First-principles data

Sr2Pd2Sn in Fdd2 by HSE06 => theoretical energy gap 0.00 eV
La3Pt5Al6 in Pmmn, no. 59 by r2SCAN => theoretical energy gap 0.00 eV